ZrTiGe$_2$O$_8$ in #82 | SevenNet-l3i5+D3(BJ) (machine-learned potential) | mixing energy relative to ZrGeO$_4$ and TiGeO$_4$ in the I41/a structure: 13.60 meV per atom